Computed values

SF4 adsorbed on Si(100)-(2×1), with one OH and one H on each dimer, and every OH on the same side of the row, coverage 0.85 per nm², reacted: split into SF2 (unbound) and 2 × F (on Si), 2 S-F bonds opened | RPBE-D3//r2SCAN+rVV10 (remark: not checked against measurements; other products may be lower) | reactive adsorption energy relative to the gas-phase molecule (negative = exothermic) -1.96 eV
hexafluorobutadiene adsorbed on dried amorphous SiO2, with strained, exposed Si and 1.4 free OH per nm², coverage 0.69 per nm², reacted: 1 of its C on 1 O, 1 of its C on 1 Si, inserted into a surface bond, and in the surface 1 Si-O bond opened | ωB97M-V//r2SCAN+rVV10 (remark: the same calculation in r2SCAN+rVV10 missed its lab check; one small patch, and a learned potential made the glass; the surface is metastable, as it has a lower form; other products may be lower) | reactive adsorption energy relative to the gas-phase molecule (negative = exothermic) -2.10 eV
Ta(NtBu)(NEt2)3 adsorbed on TiN(111), with a full layer of O in the places of the next N, and H on one O in three, coverage 0.62 per nm², reacted: TaC16H40N4 (with H from the surface, unbound) | vdW-DF2 (remark: not checked against measurements; an idealized termination; other products may be lower) | reactive adsorption energy relative to the gas-phase molecule (negative = exothermic) -1.68 eV
SiMe3(NMe2) adsorbed on bare cubic TaN(100), distorted, coverage 0.65 per nm², reacted: split into SiC3H9 (on N) and C2H6N (on Ta), 1 Si-N bond opened | vdW-DF2 (remark: the same calculation in r2SCAN+rVV10 missed its lab check; the thin slab distorts; the surface is metastable, as it has a lower form; other products may be lower) | reactive adsorption energy relative to the gas-phase molecule (negative = exothermic) -1.01 eV
SiH2I2/(2×2)-O/Ru(0001) with a quarter monolayer of hcp-site O, coverage 0.99 per nm², reacted: split into SiHI (on O and Ru), H (on Ru) and I (on Ru), 1 Si-H and 1 I-Si bonds opened | rev-vdW-DF2 (remark: not checked against measurements; other products may be lower) | reactive adsorption energy relative to the gas-phase molecule (negative = exothermic) -3.68 eV
AlMe3 adsorbed on hydroxylated α-Al2O3(1-102), with 4.1 terminal OH and 4.1 bridging OH per nm², coverage 0.82 per nm², reacted: split into AlC2H6 (on Al and O) and CH3 (on Al), 1 Al-C bond opened | RPBE-D3//r2SCAN+rVV10 (remark: not checked against measurements; counts from the monomer, though the vapour can be largely dimers; other products may be lower) | reactive adsorption energy relative to the gas-phase molecule (negative = exothermic) -1.94 eV
SF4 on clean Ir(111), coverage 0.98 per nm², reacted: split into SF3 (on Ir) and F (on Ir), 1 S-F bond opened | vdW-DF2 (remark: the same calculation in r2SCAN+rVV10 missed its lab check; other products may be lower) | reactive adsorption energy relative to the gas-phase molecule (negative = exothermic) -0.58 eV
COS adsorbed on bare Mo(110), coverage 0.89 per nm², reacted: split into CO (on Mo) and S (on Mo), 1 S-C bond opened | vdW-DF2 (remark: the same calculation in r2SCAN+rVV10 missed its lab check; other products may be lower) | reactive adsorption energy relative to the gas-phase molecule (negative = exothermic) -3.67 eV